Computed values

monoclinic ordered PbS0.5Se0.25Te0.25 (C2/m, #12) by r2SCAN -> a 14.45 Å, lattice parameter b 4.360 Å, cell parameter along the c axis 7.543 Å, calculated density 7.798 g cm⁻³, mean nearest-neighbour distance 3.042 Å, cell angle beta (conventional cell) 99.93 degrees
Pt5NiGe3Si (Amm2), (010) surface, 6.9 Å film by PBEsol -> surface formation energy 1.37 J m⁻²
Pt2Mo-type VNi2(001) slab (Immm, #71), slab thickness = 18.8 Å by PBEsol -> surface formation energy 3.04 J m⁻²
ThN, (001) film, about 13 Å thick, with La for the outermost Th by PBEsol -> mean nearest-neighbour distance 2.442 Å, thickness between the outermost atoms 10.32 Å, substituent–host nearest-neighbor distance in the film 2.472 Å
PbCd5SeS4Te (Cm) by PET-OMat-S+D3(BJ) (machine-learned potential) -> highest Γ-point phonon frequency of the simulation cell 298.6 1/cm, mixing enthalpy with respect to Cm PbCd5Se5Te and Cm PbCd5S5Te 2.175 meV/atom
tetragonal ordered Ge0.5Si2.5N4 (I-4, #82), neutral Si-site vacancy (site 1 of 2), periodic cell with 28 atoms by PBE -> mean radial displacement of the defect's first coordination shell (positive outward) 0.196 Å, largest atomic shift in the host crystal 0.233 Å
monoclinic ordered Hf0.4Zr0.6N (C2/m, #12) by PBEsol -> E_form -1.92 eV atom⁻¹
low cristobalite (silica), (001) surface plane, slab thickness = 8.8 Å by PET-OMat-S (machine-learned potential) -> surface formation energy 1.91 J m⁻²; vs experimental value: SiO2 (amorphous): mean surface energy 0.259 J/m² (296 K, surface enthalpy, dried precipitated silica gel, heat of solution calorimetry)
monoclinic ordered PtGe0.5Si0.5(001) slab (P21/c, #14), slab thickness = 11.0 Å by LDA -> computed energy gap 0.00 eV
orthorhombic GaAl2AsP2 (Imm2, #44) by GW (G0W0@PBEsol) -> computed energy gap 2.09 eV
LaCu3Ni2 (Cmmm) by PET-OMat-S (machine-learned potential) -> bulk elastic modulus 116 GPa
rhombohedral B2CSe (R3m, #160), isolated sheet, 3-layer slab by HSE06@PBE -> computed energy gap 1.08 eV
rhombohedral CaInAlO4 (R3m, #160) by MACE-MPA-0 (machine-learned potential) (remark: doubtful: the cell is unstable against strain in DFT) -> elastic modulus C11 179.8 GPa, elastic modulus C12 101.9 GPa, elastic modulus C13 100.9 GPa, elastic modulus C33 244.6 GPa, elastic modulus C44 -5.83 GPa
scheelite-type silver perrhenate by PBE -> E_form -1.23 eV atom⁻¹; vs experimental value: formation enthalpy -736.38 kJ/mol
monoclinic Fe4Co(100) slab (C2/m, #12), slab thickness = 6.9 Å by CHGNet 0.3.0 (machine-learned potential) -> surface formation energy 1.55 J m⁻²
orthorhombic ordered Sn0.5Ge0.5O2 (Cmmm, #65) by rigid-ion Morse (force field) -> atomic volume 10.6 Å³ per atom